Calculated properties

wurtzite GaN [P63mc], Ga on N's site, charge 0, spin 1, about C3v symmetry, nucleus: N with 4 Ga at 1.92 to 1.97 Å, 3.39 Å from the atom with the most spin, mean of 3 alike by DD-PBE0 on HSE06 geometries (remark: the sign means little, as η is near 1) -> quadrupole coupling eQVzz/h of ¹⁴N 0.53 MHz
gaseous pyrimidine by r2SCAN-D4//ωB97X-D3(BJ) (remark: not checked against measurements) -> adiabatic ionization energy (the cation is rearranged) 9.11 eV
gaseous SbO(OH)2, name: dihydroxooxoantimony by ωB97M-V//ωB97X-D3(BJ) (remark: not checked against measurements) -> vertical ionization energy 10.55 eV, adiabatic ionization energy (the cation is rearranged) 9.19 eV, vertical electron affinity 2.89 eV, adiabatic electron affinity 3.33 eV, anion vertical detachment energy 3.66 eV
interstitial C in the subsurface of Ni/Si-terminated NiSi(111), axes b < a < c, 1.3 C atoms/nm², most stable site 2.15 to 4.3 Å deep by rev-vdW-DF2 -> largest displacement of a host atom 0.71 Å, strain energy of the host lattice 1.03 eV
gaseous CoCl by ωB97M-V//PBE0-D3(BJ) -> energy of the quintet relative to the triplet 61.6 kJ/mol, energy of the broken-symmetry singlet relative to the triplet 78.0 kJ/mol
vacancy-compensated Ca-doped Pca2₁ ZrO2, Ca on 6.25% of cation sites and vacancies on 3.12% of O sites, no applied stress, one SQS realization with cell contents Zr30Ca2O62 by HSE06 (remark: not checked against measurements; the polar phase is strongly distorted) -> mean optical permittivity 4.57
yttrium aluminum garnet (Y3Al5O12), Ru_{i}, chemical potentials referenced to the elemental phases by HSE06 (remark: a lower state may be missing; an unsure finite-size correction; a hybrid suits this metal reservoir poorly; not checked against measurements) -> formation energy with Fermi level at valence band top (charge +5) -4.76 eV
body-centered tetragonal NbO2 [I41/a], P_{i} by r2SCAN (remark: this charge state isn't settled) -> distance from the P atom to its nearest neighbour, O (charge +1) 1.68 Å, distance from the P atom to its nearest neighbour, O (charge -1) 1.83 Å, distance from the P atom to its nearest neighbour, Nb (charge -2) 2.39 Å, distance from the P atom to its nearest neighbour, O (charge -3) 2.38 Å
a rearranged form of amorphous SiO2 with OH, after replacing 0.7 OH per nm² by F, 1.45 nm² cell by r2SCAN+rVV10 (remark: one patch of a glass that a learned potential made) -> mean Bader charge (added F bonded to 1 Si) -0.86 e, mean F-Si bond length (added F bonded to 1 Si) 1.568 Å
W on free-standing pristine 1L 1H-WSe2 under +6% biaxial strain (tensile) by r2SCAN+rVV10 (remark: not checked against measurements; a trap on the path costs more to leave) -> barrier to pass through the sheet from where it lands 1.35 eV
reaction Ti(CH3CH(CH3)O)4* → Ti(CH3CH(CH3)O)3(CH3C(CH3)O)* + H* on Al-terminated Al3Ti(110) by optB88-vdW//rev-vdW-DF2 (remark: the same calculation in rev-vdW-DF2 missed its lab check) -> activation barrier from the adsorbed reactant 1.74 eV, energy of the transition state relative to the gas-phase reactant -1.73 eV
AlCl3* dissociation to AlCl2* + Cl* at the (321) surface of molybdenum by optB88-vdW//rev-vdW-DF2 (remark: this method puts whole depositions too far uphill) -> reaction energy (each species adsorbed separately) -0.69 eV
chlorine-passivated silicon (001) surface with 2×1 periodicity, reaction PH3(g) + Cl* → PH2* + HCl(g) (exchange with a surface group; the two bonds swap partners) at a surface Si atom, surface cell area 2.36 nm² by RPBE//r2SCAN+rVV10 (remark: not checked against measurements; includes a rearrangement after desorption) -> overall barrier (largest rise from any state to a later one, desorption included) 1.72 eV
amorphous oxide of In and Zn in the atomic ratio 1:3, In atom (bonded to 6 O at 2.13 to 2.25 Å), no defects, quench #1 by LAK on r2SCAN geometries (remark: such values missed their lab check, which had only other elements; a learned potential made the glass) -> quadrupole coupling C_Q of ¹¹⁵In 65 MHz
gas-phase ion-pair formation e⁻ + BCl2(NEtMe) → BCl2⁻ + NEtMe⁺ (rearranged) + e⁻ by r2SCAN-D4//ωB97X-D3(BJ) (remark: not checked against measurements) -> thermochemical threshold energy at 0 K 9.21 eV
bare ruthenium(0001), reaction Ru(PhEt)(Et-chd) → Ru(PhEt)* + Et-chd* (Ru(PhEt)(Et-chd) = (1-ethyl-1,4-cyclohexadiene)(ethylbenzene)ruthenium) at a full inhibitor layer of butylphosphonic acid (bound by BuPO3H2 → PC4H10O3* + ½ H2; 5.7 per nm²), 1.57 nm² surface unit cell by r2SCAN+rVV10 (remark: not checked against measurements; a surface atom is drawn up, over an unknown barrier; crowded by its periodic images; from a constrained structure, not a true saddle; its electronic state is in doubt; the reference layer relaxed to a lower form) -> activation barrier (from the adsorbed state) 7.57 eV